When an O_N center in sinoite (Si2N2O) (charge 0, spin 1/2, about C1 symmetry, nucleus: N with 3 Si at 1.73 to 1.74 Å, 2.67 Å from the atom with the most spin) is calculated with r2SCAN on HSE06 geometries (remark: this charge is never the stable one), the quadrupole coupling eQVzz/h of ¹⁴N is -1.90 MHz and the net spin on the atom (in its Voronoi cell) is 0.057 electrons.
We ran HSE06 hybrid DFT on the Ge_Si–Vac_Si pair in β-Si3N4 (#176) (charge -1, spin 1/2, about C1 symmetry, nucleus: N with 1 N at 1.48 Å, 1 Si at 1.76 Å and 1 Ge at 1.80 Å, part of the defect, 4.04 Å from the atom with the most spin) (remark: the sign means little, as η is near 1) and found that its quadrupole coupling eQVzz/h of ¹⁴N is -6.86 MHz and its field-gradient asymmetry η is 0.93.